alpha-MnO2, (110) surface plane, 20.6 Å slab by PBEsol (remark: not the ground state) -> maximum local spin moment 2.594 Bohr magnetons